Q: What does DFT-r2SCAN give for a (01-15)-oriented surface of CaNi4O8 (R-3m) (remark: may be polar)?
A: The surface energy σ is 0.95 J/m^2.